Simulation summary

DFT (PBEsol) run on Y₂PtTe (R3m) (remark: doubtful) finished: phonon-limited basal-plane resistivity at 300 K = 85.44 micro-ohm cm, phonon-limited resistivity along the c axis at 300 K = 110.5 micro-ohm cm, EPC constant λ = 0.342, electron MFP at 300 K = 6.494 nm